RuSnSe (space group No. 14), (001) surface plane, 8.8 Å film; DFT-r2SCAN; density of states within about 0.2 eV of the Fermi level 0.504 states/eV per atom